A (0 1 0) slab of Pb$_3$S$_2$Se (space group Immm) (t$_{film}$ = 12.0 Å) was studied in r2SCAN+rVV10, where its surface energy per unit area equals 0.32 J/m².